r2SCAN run on Cs2CaMg2Te4 (C2/m) finished: average distance from the Mg site to its 4 nearest neighbors = 2.819 angstrom
v2-sregTM run on monoclinic hafnium titanium vanadium nitride (Hf4TiVN4) (Cm, No. 8) finished: DOS within ~0.2 eV of EF = 0.469 states/eV per atom
r2SCAN run on triclinic Al2SbAsS6Se2 (P1, No. 1) finished: formation energy from the elements = -0.52 eV per atom
r2SCAN run on trigonal InAl5NSb5 (P3m1, No. 156) finished: formation energy from the elements = -0.10 eV per atom